crystal	theory	remark	log10 of the forward rate constant in s⁻¹ (200 °C)	log10 of the forward rate constant in s⁻¹ (300 °C)	log10 of the forward rate constant in s⁻¹ (400 °C)	log10 of the backward rate constant in s⁻¹ (300 °C, per site at unit coverages)
reaction W(N(CH3)2)2* → W(N(CH3)2)* + N(CH3)2* on Si-terminated tetragonal WSi2(112)	harmonic transition-state theory on rev-vdW-DF2	this method missed its lab check on barriers	10.0	10.8	11.3	7.5